Calculated properties

Ag5CsTe4 in P2/c by r²SCAN → mean atomic volume 29.5 A^3/atom
N2Y2Zr in Immm by r²SCAN → ΔEf -1.47 eV atom⁻¹